Simulation summary

formula  system  theory  remark  avg. effective CN of Dy  mean Dy bond distance [Å]  mean Bader charge qB of dysprosium [e]  min. Dy–Dy pair distance [Å]  distance from the O vacancy to the nearest Dy atom [Å]  mean per-bond change in bond vector at large distances from the dopants [Å]
freestanding (-111)-oriented monoclinic Hf0.5Zr0.5O2 (P21/c) thin film with a thickness of 6 cation layers  Hf and Zr in alternate planes, bare, doped with 2 Dy for Hf and 1 O vacancy per 44 Å² cell, dopants in the middle layers  r²SCAN+rVV10  not checked against measurements  6.4  2.257  2.10  4.01  2.14  0.08